polar orthorhombic (Pca21) HfO2 with Mg on 3.12% of the cation sites and compensating vacancies on 1.56% of the O sites, (001) film at -1% biaxial strain, one quasi-random Hf31MgO63 cell, uniform polarization reversal with oxygen crossing the cation planes, through Pbcm by HSE06 on r2SCAN+rVV10 geometries (remark: not checked against measurements) => ferroelectric switching energy barrier 183.2 meV per formula unit
Mg and Ta co-doped wurtzite GaN (33.3% and 16.7% of cation sites, respectively), zero external stress, single Ga24Mg16Ta8N48 SQS cell, concerted ferroelectric switching via layered hexagonal geometry by DFT (LDA) (remark: not checked against measurements) => ferroelectric switching energy barrier 93.9 meV per formula unit, energy of the switched state relative to the initial state, with the dopant sites unchanged -8.8 meV per formula unit, ½ΔP on switching, c-axis component 119.2 μC cm⁻²
polar orthorhombic ZrO2 whose cation sites are 6.25% Y and 3.12% Si, with 1.56% of the O sites vacant to compensate, cell relaxed to zero stress, single Zr29Y2SiO63 SQS, all units switched together through Pbcm, oxygen penetrating the cation planes by DFT-r2SCAN (remark: not checked against measurements) => ferroelectric switching energy barrier 137.0 meV per formula unit, energy of the switched state relative to the initial state, with the dopant sites unchanged 8.7 meV per formula unit, ½ΔP on switching, c-axis component 72.2 μC cm⁻²
gallium-doped wurtzite Al0.75Sc0.25N (25% of cation sites), zero external stress, single Al24Sc12Ga12N48 SQS cell, concerted ferroelectric switching via layered hexagonal geometry by r2SCAN+rVV10 (remark: not checked against measurements) => ferroelectric switching energy barrier 186.3 meV per formula unit, energy of the switched state relative to the initial state, with the dopant sites unchanged 3.6 meV per formula unit
wurtzite AlN with Ca on 12.5% of the cation sites and Si on 12.5% of the cation sites, stress-free, one quasi-random Al36Ca6Si6N48 cell, lowest unconstrained path found for polarization reversal in 48 formula units by HSE06 on r2SCAN+rVV10 geometries (remark: not checked against measurements) => ferroelectric switching energy barrier 64.5 meV per formula unit
wurtzite AlN with Y on 8.33% of the cation sites, stress-free, one quasi-random Al44Y4N48 cell, uniform polarization reversal through the layered hexagonal structure by HSE06 on r2SCAN+rVV10 geometries (remark: not checked against measurements) => ferroelectric switching energy barrier 212.7 meV per formula unit
polar orthorhombic Hf0.5Zr0.5O2 whose cation sites are 6.25% La and 3.12% Si, with 1.56% of the O sites vacant to compensate, zero external stress, one special quasi-random Zr15Hf14La2SiO63 cell, domain-wall-free switching with interchange of the spacer and polar layers by DFT (LDA) (remark: not checked against measurements; includes an atom's hop to another site) => ferroelectric switching energy barrier 41.2 meV per formula unit, energy of the switched state relative to the initial state, with the dopant sites unchanged -1.3 meV per formula unit, ½ΔP on switching, c-axis component 49.4 μC cm⁻²
Pca2₁ ZrO2 with 3.12% Pb on cation sites, compensated by vacancies on 1.56% of O sites, cell relaxed to zero stress, single Zr31PbO63 SQS, all units switched together through Pbcm, oxygen penetrating the cation planes by DFT-r2SCAN (remark: not checked against measurements) => ferroelectric switching energy barrier 136.0 meV per formula unit, energy of the switched state relative to the initial state, with the dopant sites unchanged 0.0 meV per formula unit, ½ΔP on switching, c-axis component 66.2 μC cm⁻²
orthorhombic Pca2₁ ZrO2 with Ge on 6.25% of cation sites, the dopants ordered in consecutive neighbouring cation planes perpendicular to the polar phase's b axis, no applied stress, Zr30Ge2O64 supercell, polarization reversed uniformly by way of the tetragonal phase by DFT (LDA) (remark: not checked against measurements) => ferroelectric switching energy barrier 3.9 meV per formula unit, energy of the switched state relative to the initial state, with the dopant sites unchanged 0.5 meV per formula unit, ½ΔP on switching, c-axis component 46.4 μC cm⁻²
wurtzite Al0.67Sc0.33N:Si with 12.5% cation-site substitution and 4.17% of cation sites vacant for charge compensation, zero external stress, single Al24Sc16Si6N48 SQS cell, concerted ferroelectric switching via layered hexagonal geometry by r2SCAN+rVV10 (remark: not checked against measurements) => ferroelectric switching energy barrier 126.5 meV per formula unit, energy of the switched state relative to the initial state, with the dopant sites unchanged -2.9 meV per formula unit, ½ΔP on switching, c-axis component 109.9 μC cm⁻²
polar orthorhombic ZrO2 whose cation sites are 6.25% La and 3.12% Si, with 1.56% of the O sites vacant to compensate, stress-free, single Zr29La2SiO63 special quasirandom structure, lowest-barrier path found without constraints for polarization reversal in 32 formula units by HSE06 on r2SCAN+rVV10 geometries (remark: not checked against measurements; its saddle is one of uniform reversal) => ferroelectric switching energy barrier 30.5 meV per formula unit
Pca2₁ ZrO2 with 3.12% Ca on cation sites, compensated by vacancies on 1.56% of O sites, (001) film under -3% biaxial strain, one quasirandom Zr31CaO63 supercell, lowest of the unconstrained polarization-reversal paths found, 32 f.u. reversed by HSE06 on r2SCAN+rVV10 geometries (remark: not checked against measurements; the path passes a structure below both polar states) => ferroelectric switching energy barrier 23.6 meV per formula unit
Gd/Nb co-substituted Pca2₁ ZrO2 (Gd on 6.25% of cation sites, Nb on 6.25% of cation sites), zero external stress, one special quasi-random Zr28Gd2Nb2O64 cell, domain-wall-free switching with interchange of the spacer and polar layers by DFT-PBEsol (remark: not checked against measurements) => ferroelectric switching energy barrier 31.8 meV per formula unit, energy of the switched state relative to the initial state, with the dopant sites unchanged -1.8 meV per formula unit, ½ΔP on switching, c-axis component 53.9 μC cm⁻²
Pca2₁ HfO2 with 6.25% Ce on the cation sites, (001) layer under equibiaxial strain of 0%, one Hf30Ce2O64 special quasi-random cell, domain-wall-free switching through Pbcm with oxygen displaced across the cation layers by DFT-r2SCAN (remark: not checked against measurements) => ferroelectric switching energy barrier 180.5 meV per formula unit, energy of the switched state relative to the initial state, with the dopant sites unchanged -0.1 meV per formula unit, ½ΔP on switching, c-axis component 70.8 μC cm⁻²
lanthanum-doped wurtzite Al0.67Sc0.33N (8.33% of cation sites), ε = -3% (biaxial), (0001) film, Al28Sc16La4N48 SQS supercell, collective wurtzite-to-wurtzite inversion via the layered-hexagonal geometry by r2SCAN+rVV10 (remark: not checked against measurements) => ferroelectric switching energy barrier 457.6 meV per formula unit, energy of the switched state relative to the initial state, with the dopant sites unchanged 12.2 meV per formula unit, ½ΔP on switching, c-axis component 121.8 μC cm⁻²
wurtzite AlN with Y on 16.7% of the cation sites, (0001) film at -1% biaxial strain, one quasi-random Al40Y8N48 cell, lowest unconstrained path found for polarization reversal in 48 formula units by HSE06 on r2SCAN+rVV10 geometries (remark: not checked against measurements) => ferroelectric switching energy barrier 60.3 meV per formula unit
polar orthorhombic HfO2 whose cation sites are 3.12% Al and 3.12% Gd, with 1.56% of the O sites vacant to compensate, zero stress, single Hf30AlGdO63 SQS, homogeneous polarization switching via the tetragonal phase by DFT-PBEsol (remark: not checked against measurements; the tetragonal structure is distorted) => ferroelectric switching energy barrier 54.2 meV per formula unit, energy of the switched state relative to the initial state, with the dopant sites unchanged 7.2 meV per formula unit, ½ΔP on switching, c-axis component 48.3 μC cm⁻²
Nb- and N-doped o-ZrO2 (Pca2₁), Nb on 12.5% of cation sites and N on 6.25% of anion sites, stress-free, single Zr28Nb4O60N4 special quasirandom structure, lowest-barrier path found without constraints for polarization reversal in 32 formula units by DFT (LDA) (remark: not checked against measurements) => ferroelectric switching energy barrier 36.4 meV per formula unit
boron-doped wurtzite GaN (4.17% of cation sites), ε = +3% (biaxial), (0001) film, Ga46B2N48 SQS supercell, collective wurtzite-to-wurtzite inversion via the layered-hexagonal geometry by r2SCAN+rVV10 (remark: not checked against measurements) => ferroelectric switching energy barrier 419.2 meV per formula unit, energy of the switched state relative to the initial state, with the dopant sites unchanged 0.0 meV per formula unit
Pca2₁ HfO2 with 3.12% Ca on cation sites, compensated by vacancies on 1.56% of O sites, biaxially strained (-3%) (111) film, single Hf31CaO63 SQS, coherent polarization reversal by exchange of the polar and nonpolar spacer layers by DFT (LDA) (remark: not checked against measurements) => ferroelectric switching energy barrier 50.9 meV per formula unit, energy of the switched state relative to the initial state, with the dopant sites unchanged 37.5 meV per formula unit, ½ΔP on switching, c-axis component 55.5 μC cm⁻²
Pca2₁ HfO2 with 9.38% Pb on cation sites, compensated by vacancies on 4.69% of O sites, stress-free, single Hf29Pb3O61 special quasirandom structure, lowest-barrier path found without constraints for polarization reversal in 32 formula units by HSE06 on r2SCAN+rVV10 geometries (remark: not checked against measurements) => ferroelectric switching energy barrier 62.2 meV per formula unit
polar orthorhombic (Pca21) Hf0.5Zr0.5O2 with Ca on 3.12% of the cation sites and compensating vacancies on 1.56% of the O sites, (111) film at -3% biaxial strain, one quasi-random Zr16Hf15CaO63 cell, uniform polarization reversal through the tetragonal structure by DFT (LDA) (remark: not checked against measurements) => ferroelectric switching energy barrier 32.0 meV per formula unit, energy of the switched state relative to the initial state, with the dopant sites unchanged 26.1 meV per formula unit, ½ΔP on switching, c-axis component 52.5 μC cm⁻²
Y/Ta co-substituted Pca2₁ HfO2 (Y on 3.12% of cation sites, Ta on 3.12% of cation sites), zero stress, single Hf30YTaO64 SQS, homogeneous polarization switching via the tetragonal phase by DFT-PBEsol (remark: not checked against measurements) => ferroelectric switching energy barrier 73.5 meV per formula unit, energy of the switched state relative to the initial state, with the dopant sites unchanged -1.5 meV per formula unit, ½ΔP on switching, c-axis component 54.1 μC cm⁻²
yttrium-doped wurtzite Al0.75Sc0.25N (12.5% of cation sites), zero external stress, single Al30Sc12Y6N48 SQS cell, concerted ferroelectric switching via layered hexagonal geometry by DFT-r2SCAN (remark: not checked against measurements) => ferroelectric switching energy barrier 125.5 meV per formula unit, energy of the switched state relative to the initial state, with the dopant sites unchanged 9.0 meV per formula unit